Computed values

Task: estimate the r2SCAN result for an In atom (bonded to 5 O and 1 H; to 5 O without the defect; 2.17 Å from the defect) at an O vacancy with one H 3.0 Å away (charge -1; as H on metal; the missing O was bonded to 3 Ga; the metals nearest to the vacant site are Ga at 1.4 Å, Ga at 1.7 Å, Ga at 2.2 Å, Ga at 3.5 Å and Ga at 3.5 Å) in amorphous indium gallium oxide with an atomic In:Ga ratio of 1:5 (remark: not checked against measurements; a learned potential made the glass; metals trap two of the electrons, and in HSE06 such forms are almost never as stable as charge +1; includes a lasting rearrangement of the glass; without the cell's charged background, about 0.2 eV higher per unit of positive charge; with the core hole its sign may differ).
Answer: initial-state In 1s binding-energy shift (relative to its element's mean in the defect-free film) 0.34 eV and initial-state In 1s binding-energy shift (relative to the same atom without the defect) -0.07 eV